gas-phase ion-pair formation e⁻ + Rh(allyl) → Rh⁺ + allyl⁻ + e⁻ | B2GP-PLYP-D3(BJ)//ωB97X-D3(BJ) (remark: not checked against measurements; an atom's spin-orbit lowering may be too small) | thermochemical reaction threshold ΔE(0 K) 10.23 eV
glassy Al$_{2}$SiO$_{5}$, reaction Al-O + H2O → Al-OH + H-O of one molecule with one Al-O bond, at one 1.92 Å bond picked for a low transition state, with the attacked Al bonded to 5 O, and the leaving O to 3 Al at angles of 124° and 127° to the bond | r2SCAN+rVV10 (remark: a learned potential made the glass) | ΔE$_{ZPE}$ (free gas + empty glass → pre-reactive complex) 0.12 eV